| compound | symmetry | method | result |
|---|---|---|---|
| monoclinic Cu2HgSnTeSe3 | No. 8 | r2SCAN+rVV10 | mass per unit volume 6.58 g/cm3; signed distance to the hull of all other phases (positive above) 30 meV atom⁻¹; cohesive energy per atom 3.16 eV per atom; DOS(E_F) 0.02 per eV per atom |
| CaGa2 | P63/mmc | first-order quasi-harmonic phonons in HSE06 (with r2SCAN's k-mesh correction) | HSE06 share of the thermal expansion from γ > 0 modes offset by γ < 0 modes at 300 K 0.00 % |